First-principles data

Formula  Space group  System  Method  Distance from the Ni atom to its nearest neighbour, O (charge +4) [Å]  Distance from the Ni atom to its nearest neighbour, O (charge +2) [Å]  Distance from the Ni atom to its nearest neighbour, O (charge +1) [Å]  Distance from the Ni atom to its nearest neighbour, O (charge 0) [Å]
monoclinic ZrO2  P21/c  interstitial Ni  DD-RSH-CAM  1.81  1.93  1.97  1.92